| Crystal | System | Functional | Result |
|---|---|---|---|
| gaseous Zn(SiH3)2⁻ | doublet, anion of: bis(silyl)zinc | ωB97X-D3(BJ) | Zn–Si distance (center to ligand) 2.433 angstrom; θ(Si–Zn–Si) 132 ° |
| gas-phase silylation reaction Zn(C2H5)2 + SiH2Cl2 → Zn(SiHCl2)(C2H5) + C2H6 | - | ωB97X-D3(BJ) | r_Zn–Si (new bond in product 1) 2.36 angstrom; MBO of the newly formed Zn–Si bond in product 1 0.86; Zn Hirshfeld charge (first product) 0.43 e; distance between the newly bonded H and C atoms in the second product 1.10 angstrom; Mayer bond index for the H-C bond formed in the second product 0.98 |
| gaseous Zn(SiH3)Cl | - | PBE0-D3(BJ) | central-atom-to-ligand Zn-Si distance 2.327 angstrom; central-atom-to-ligand Zn-Cl distance 2.099 angstrom; q(Zn) of the central atom, IAO 1.10 e; atoms-in-molecules (AIM) charge of the central Zn atom 0.58 e |